{"compound": "3C-silicon carbide", "system": "Ag dopant on a C site (AgC), +3 charge state, 1 × 10²⁰ defects per cm³, excluding phonon scattering by free carriers", "method": "PBEsol (partly with r²SCAN force constants) + T-matrix and Boltzmann transport", "remark": "the same calculation in r2SCAN missed its lab check on dopants that give free carriers; the defect's scattering is probably a little low; from a small supercell, whose images affect the defect strongly", "mean phonon-defect scattering rate from the force-constant change alone (2 THz) [ns⁻¹]": 0.56, "mean phonon-defect scattering rate from the force-constant change alone (3 THz) [ns⁻¹]": 12, "mean phonon-defect scattering rate from the force-constant change alone (4 THz) [ns⁻¹]": 230, "mean phonon-defect scattering rate from the force-constant change alone (6 THz) [ns⁻¹]": 36, "mean phonon-defect scattering rate from the force-constant change alone (8 THz) [ns⁻¹]": 120, "mean phonon-defect scattering rate from the force-constant change alone (12 THz) [ns⁻¹]": 120}
{"compound": "electron-impact ion-pair formation from gas-phase HfOI giving HfI⁺ and O⁻", "method": "r²SCAN-D4//ωB97X-D3(BJ)", "remark": "not checked against measurements", "thermochemical threshold energy at 0 K [eV]": 13.17}
{"compound": "perovskite SrTiO3/SrHfO3 (001) superlattice", "system": "1 and 1 cation planes in turn, stress-free, space group Pc, pseudocubic axes a ≤ b", "method": "DFT-PBEsol", "remark": "the same calculation in r2SCAN+rVV10 missed its lab check; the cell is polar, so this may be a frozen ferroelectric's response; its symmetry isn't settled; omits the quantum motion that keeps real SrTiO3 non-polar", "soft-mode frequency along a [cm-1]": 24, "soft-mode frequency along b [cm-1]": 24, "soft-mode frequency along c [cm-1]": 185, "soft-mode share of the ionic permittivity along a": 0.12, "soft-mode share of the ionic permittivity along b": 0.12, "soft-mode share of the ionic permittivity along c": 0.59}
{"compound": "anatase-type TiO2 with Hf occupying 1 of the Ti sites in 8 formula units", "system": "single-domain P-42m film, (001) orientation, biaxial strain of 0%, a ≤ b along the ideal anatase axes, fixed cell at 0 K", "method": "r²SCAN+rVV10 with PBEsol's Born charges and ε∞", "remark": "this method missed its lab check", "permittivity between fields of ±1 MV/cm (normal to the film)": 25.2, "polarization induced by 1 MV/cm (normal to the film) [μC/cm²]": 2.14, "energy density stored at 1 MV/cm (normal to the film) [J/cm³]": 1.07}
{"compound": "Cu transport along the (11-24)/[1-100] symmetric tilt grain boundary in hexagonal close-packed Ru", "method": "DFT-r2SCAN", "remark": "this method missed its lab check", "migration barrier of the pair of substitutional Cu and a vacancy on Ru sites (along [1-100]) [eV]": 1.64, "migration barrier of the pair of substitutional Cu and a vacancy on Ru sites (along [22-4-3]) [eV]": 1.67, "migration barrier of the Cu interstitial or interstitialcy (along [1-100]) [eV]": 2.19, "migration barrier of the Cu interstitial or interstitialcy (along [22-4-3]) [eV]": 1.90}
{"compound": "N on O's site in amorphous InGaZnO4 (cooled at 3 K/ps)", "system": "at an O site originally bonded to Ga at 1.82 Å, Zn at 1.91 Å, In at 2.07 Å, Fermi level at the conduction band minimum, against ½N2 and ½O2", "method": "HISS", "remark": "a learned potential made the glass; not checked against measurements, and a related check on crystals missed; one site in one model", "formation energy (charge +1) [eV]": 6.07, "formation energy (charge -1) [eV]": 3.88}
{"compound": "non-crystalline In–Ga–Zn oxide with [In]:[Ga]:[Zn] = 2:3:1", "system": "Ga atom (bonded to 5 O at 1.80 to 2.16 Å), defect-free quenched configuration #1", "method": "HSE06 on r²SCAN geometries", "remark": "such values missed their lab check; a learned potential made the glass", "quadrupole coupling C_Q of ⁷¹Ga [MHz]": -12.6}
{"compound": "reaction Ru(tmm)(CO)3(g) + 1/3 Si3H8(g) → RuSi(s) + 2 C2H4(g) + 3 CO(g) + 1/3 H2(g)", "system": "tmm: trimethylenemethane", "method": "CCSD(T) with measured sublimation enthalpies and rev-vdW-DF2's formation energy of the solid", "reaction enthalpy at 298 K [eV]": 0.12}
{"compound": "a free-standing (011) film of 8 cation layers cut from monoclinic (P21/c) ZrO2", "system": "with 1 × (3 O replaced by 2 N) on each face per 38 Å² cell", "method": "one-shot HSE06 on r²SCAN+rVV10 orbitals and geometries", "remark": "not checked against measurements; the k-mesh can miss a band edge", "electron affinity (from the bulk band edge, mean of both faces) [eV]": 1.25}
{"compound": "clean Mo(110) surface", "system": "H2 adsorbed on a full inhibitor layer of acetylacetone (enol) (bound by Hacac → C5H7O2* + ½ H2; 3.3 per nm²), 1.54 nm² of surface per supercell", "method": "transition-state theory on optB88-vdW//r²SCAN+rVV10", "remark": "r2SCAN+rVV10 missed its lab check on layers' densities and losses", "log10 of the rate constant of molecular desorption in s⁻¹ (150 °C)": 11.9, "log10 of the rate constant of molecular desorption in s⁻¹ (250 °C)": 11.9, "log10 of the rate constant of molecular desorption in s⁻¹ (350 °C)": 11.9, "log10 of the rate constant of molecular desorption in s⁻¹ (450 °C)": 11.8}
{"compound": "cluster of 6 Cu atoms on Si(100)-(2×1) whose dimers each bear one NH2 group and one H atom, with the NH2 groups confined to one side of the row", "system": "most stable isomer not lying flat on the surface", "method": "r²SCAN+rVV10", "remark": "an atom lies within the surface", "shortest Cu-Cu distance within the cluster [Å]": 2.32, "shortest distance to a surface H atom [Å]": 1.69, "net Bader charge on the cluster [e]": -0.01, "net Hirshfeld spin moment on the cluster [μB]": 0.0, "adhesion energy against the free cluster frozen in this shape (positive if bound) [eV]": 6.96}
{"compound": "SiH2Br adspecies on the Si termination of Mo3Si(110)", "method": "optB88-vdW//rev-vdW-DF2", "remark": "the same calculation in rev-vdW-DF2 missed its lab check", "formation energy (against SiH4(g), HBr(g) and H2(g)) [eV]": -2.00}
{"compound": "amorphous ternary oxide containing indium and gallium in a mole ratio of 2 to 1", "system": "O atom (bonded to 2 In and 1 Ga; 3.78 Å from the defect) at an O vacancy (charge 0; the missing O was bonded to 2 In and 1 Ga; nearest metals In at 1.5 Å, In at 1.8 Å, Ga at 1.9 Å, Ga at 3.5 Å and In at 3.6 Å)", "method": "DFT-r2SCAN", "remark": "not checked against measurements; a learned potential made the glass; with the core hole its sign may differ", "initial-state O 1s binding-energy shift (relative to its element's mean in the defect-free film) [eV]": -0.23, "initial-state O 1s binding-energy shift (relative to the same atom without the defect) [eV]": -0.09}
{"compound": "aqueous conversion of [Sb(H2PO4)(OH)2(H2O)2] (roughly square pyramidal, singlet, ligand bound by 1 phosphoryl O, protonated at phosphoryl O ×2) to [Sb(H2PO4)(OH)2(H2O)] (seesaw, singlet, ligand bound by 1 phosphoryl O, protonated at phosphoryl O ×2)", "system": "balanced by liquid water; ligand, in any protonation state: phosphate", "method": "LC-ωPBE-D3(BJ)/SMD//B3LYP-D4 with no outer waters", "remark": "not checked against measurements", "standard Gibbs energy change at 25 °C [kJ/mol]": -6.1}
{"compound": "NH2/NH3-terminated AlN(0001) (3:1, one adsorbate on each top Al atom)", "system": "surface N atom (bonded to 4 Al; 2.5 Å below the surface's top heavy atom; one of 12 alike)", "method": "r²SCAN+rVV10", "remark": "the slab has an unscreened polarization field", "shortest bond length N-Al [Å]": 1.87, "longest bond length N-Al [Å]": 1.90}
{"compound": "single gas-phase pair of neutral Fe and Sr atoms", "system": "lowest electronic state found, relative to the separated-atom limit", "method": "scalar-relativistic LDA", "remark": "not checked against measurements", "interaction energy (1.2 Å apart) [eV]": 36.02, "interaction energy (1.3 Å apart) [eV]": 21.07, "interaction energy (1.4 Å apart) [eV]": 11.85, "interaction energy (1.5 Å apart) [eV]": 6.314, "interaction energy (1.6 Å apart) [eV]": 3.146, "interaction energy (1.8 Å apart) [eV]": -0.068}
{"compound": "initially bare wurtzite ZnO(10-10) after substitution of 3.0 O/nm² by S", "system": "periodic surface cell, 1.34 nm² in area", "method": "r²SCAN+rVV10", "number of broken back bonds in the cell": 0.0}
{"compound": "β-Si3N4(0001) terminated by 6.0 NH2 and 6.0 NH per nm², after substitution of 2.0 NH2 per nm² by F", "system": "periodic surface cell, 1.50 nm² in area", "method": "RPBE//r²SCAN+rVV10", "shift of the vacuum level from the unmodified surface (against the potential deep in the slab) [eV]": 0.54}
{"compound": "amorphous HfSiO4", "system": "reaction Hf-O + HCl → Hf-Cl + H-O of one molecule with one Hf-O bond, at one 2.11 Å bond picked as typical, with the attacked Hf bonded to 6 O, and the leaving O to 1 Si and 2 Hf at angles of 92° and 135° to the bond", "method": "PBE0-D3(BJ) on r²SCAN+rVV10 geometries", "remark": "a learned potential made the glass", "calculated gap of the cell at Γ (before the molecule comes) [eV]": 6.57, "calculated gap of the cell at Γ (with the molecule beside it, before it reacts) [eV]": 6.40}
{"compound": "OAc⁻ + Zn DEA channel of gaseous Zn(OAc)", "method": "r²SCAN-D4//ωB97X-D3(BJ)", "remark": "not checked against measurements", "thermochemical threshold energy at 0 K [eV]": -0.90}
{"compound": "regular Si–Si bond near the Si(001)/Si4O5N2 interface", "system": "1.0 Å into the Si from interface 1, total charge +1, reaction: among the atoms of Si-H-Si, a step that breaks Si-H and Si-H and forms Si-Si and O-H", "method": "HISS + transition-state theory with a kT/h prefactor", "remark": "one path at one site in one model; a more direct path may be much lower; not checked against measurements", "log10 of the zero-point-corrected forward rate per second (at 125 °C)": -14.3, "log10 of the zero-point-corrected forward rate per second (at 400 °C)": -3.0}
{"compound": "alpha-quartz silicon dioxide", "space_group": "P3_221, No. 154", "system": "vacancy–H defect pair (V_Si–H_i), C1-symmetric defect with net charge -1", "method": "RPBE at r²SCAN's lattice", "remark": "may depend on the cell's size and k-points", "bond length H-O (at the defect) [Å]": 1.069, "distance H···O (to the nearest acceptor that the defect's H faces) [Å]": 1.431, "bond length O-O (at the defect) [Å]": 1.507}
{"compound": "the reaction RuF5* + AlCl2* → RuF4* + AlCl2F* on Al-terminated RuAl(100)", "method": "optB88-vdW//rev-vdW-DF2", "remark": "the same calculation in rev-vdW-DF2 missed its lab check", "activation barrier from the separately adsorbed reactants [eV]": 0.61}
{"compound": "aqueous Si(CH2SiH3)(OH)2-CH2SiH3 + HF2⁻ reaction (Si-C bond broken, SiC or SiCO cluster model)", "system": "with 3 extra explicit water molecules and 1 M etchant, via an associative route", "method": "ωB97M-V/SMD//B3LYP-D4", "remark": "this method missed its lab check", "electronic energy of the reactant complex relative to the separated reactants [kJ/mol]": -49.9, "electronic energy of the first transition state relative to the separated reactants (Si-F forms) [kJ/mol]": 7.2, "electronic energy of the intermediate relative to the separated reactants (adduct) [kJ/mol]": -16.4, "electronic energy of the second transition state relative to the separated reactants (Si-C breaks and 3 H transfers) [kJ/mol]": 84.2, "electronic energy of the product complex relative to the separated reactants [kJ/mol]": -147.7}
{"compound": "non-crystalline In–Ga–Zn oxide with [In]:[Ga]:[Zn] = 4:2:3", "system": "In atom (neighbours O at 2.10, 2.12, 2.19, 2.22 and 2.26 Å; H at 2.01 Å; nearest metal Zn at 3.03 Å; 2.01 Å from the defect) at interstitial H (charge 0; as H on metal; nearest metals In at 2.0 Å, In at 2.2 Å, Ga at 2.3 Å, In at 2.5 Å and In at 3.3 Å)", "method": "LAK on r²SCAN geometries", "remark": "a learned potential made the glass; the isotropic part lacks core polarization; this form is never the stable one in HSE06", "isotropic ¹¹⁵In hyperfine coupling [MHz]": -43.0, "principal ¹¹⁵In hyperfine value (smallest in size) [MHz]": 11.8, "principal ¹¹⁵In hyperfine value (middle in size) [MHz]": -69.7, "principal ¹¹⁵In hyperfine value (largest in size) [MHz]": -71.1}
{"compound": "SrIrIn2", "space_group": "Cmcm, No. 63", "system": "r2SCAN-relaxed structure, a < c < b", "method": "r²SCAN + spin-orbit coupling", "ballistic conductance per area (across the (001) plane) [×10¹⁵ S/m²]": 0.416, "ballistic conductance per area (across the (100) plane) [×10¹⁵ S/m²]": 0.482, "ballistic conductance per area (across the (010) plane) [×10¹⁵ S/m²]": 0.232, "ballistic conductance per area (across the (110) plane) [×10¹⁵ S/m²]": 0.459, "ballistic conductance per area (across the (101) plane) [×10¹⁵ S/m²]": 0.476, "ballistic conductance per area (across the (011) plane) [×10¹⁵ S/m²]": 0.381}
{"compound": "bare Cu(111)", "system": "reaction AlMe3 → C3H8Al* + H* (by C-H scission; AlMe3 = trimethylaluminium) at a full inhibitor layer of butanethiol (bound by BuSH → C4H9S* + ½ H2; 6.1 per nm²), less one molecule per cell,, 1.48 nm² cell", "method": "optB88-vdW//r²SCAN+rVV10", "remark": "not checked against measurements; an unconfirmed saddle", "transition-state energy (relative to the separated reactants) [eV]": 0.77, "activation barrier (from the adsorbed state) [eV]": 1.35, "shift of the transition-state energy by the inhibitor (inhibited less uninhibited surface, each at its best site) [eV]": 0.35}
{"compound": "non-crystalline In–Ga–Zn oxide with [In]:[Ga]:[Zn] = 1:3:2", "system": "O atom (bonded to 1 Ga and 3 Zn; 3.46 Å from the defect) at interstitial H (charge -1; as a hydroxyl; nearest metals Ga at 2.4 Å, Zn at 2.6 Å, In at 2.9 Å, Zn at 3.0 Å and Zn at 3.0 Å)", "method": "DFT-r2SCAN", "remark": "not checked against measurements; a learned potential made the glass; metals trap two of the electrons, and in HSE06 such forms are almost never as stable as charge +1; includes a lasting rearrangement of the glass; without the cell's charged background, about 0.2 eV higher per unit of positive charge; with the core hole its sign may differ", "initial-state O 1s binding-energy shift (relative to its element's mean in the defect-free film) [eV]": 0.16, "initial-state O 1s binding-energy shift (relative to the same atom without the defect) [eV]": 0.04}
{"compound": "gaseous Ga(acac)", "system": "name: (acetylacetonato)gallium", "method": "binary-encounter-Bethe (BEB) theory on Hartree-Fock orbitals with an ωB97M-V threshold", "remark": "not checked against measurements", "electron-impact ionization rate coefficient (Maxwellian electrons, kT = 2 eV) [m³/s]": 5.4e-16, "electron-impact ionization rate coefficient (Maxwellian electrons, kT = 3 eV) [m³/s]": 3.6e-15, "electron-impact ionization rate coefficient (Maxwellian electrons, kT = 5 eV) [m³/s]": 2.1e-14, "electron-impact ionization rate coefficient (Maxwellian electrons, kT = 10 eV) [m³/s]": 1.1e-13}
{"compound": "the aqueous cleavage of the Si-N bond of Si(NHSiH3)3-NH2 (a cluster model of silicon nitride) by water (helped by H2SO4)", "system": "3 further explicit waters, etchant at 1 mol/L, its parts already together, associative path", "method": "ωB97M-V/C-PCM//B3LYP-D4", "remark": "this method missed its lab check; ωB97M-V's Si-N barriers are far below those from measured etch rates", "Gibbs energy barrier at 25 °C (largest rise from the reactants or any minimum reached first) [kJ/mol]": 40.8, "log10 of the Eyring rate per bond in s⁻¹ (25 °C, 1 mol/L of preassociated etchant)": 5.6}
{"compound": "the gas-phase oxidative addition RhCl(PF3)2 + CH3OH → RhH(CH3O)Cl(PF3)2", "method": "transition-state theory with Eckart tunneling on PBE0-D3(BJ)//ωB97X-D3(BJ)", "remark": "the same calculation in ωB97M-V missed its lab check on rates; may be far slower at low pressure", "log10 of the rate constant in cm³ molecule⁻¹ s⁻¹ (100 °C, high-pressure limit)": -24.4, "log10 of the rate constant in cm³ molecule⁻¹ s⁻¹ (200 °C, high-pressure limit)": -22.3, "log10 of the rate constant in cm³ molecule⁻¹ s⁻¹ (300 °C, high-pressure limit)": -21.0, "log10 of the rate constant in cm³ molecule⁻¹ s⁻¹ (400 °C, high-pressure limit)": -19.9}
{"compound": "Li and Hf co-doped wurtzite GaN (4.17% and 8.33% of cation sites, respectively)", "system": "stress-free, Ga42Hf4Li2N48 SQS supercell, one configuration", "method": "DFT (LDA)", "remark": "not checked against measurements", "longitudinal sound speed along c at open circuit [km/s]": 7.26}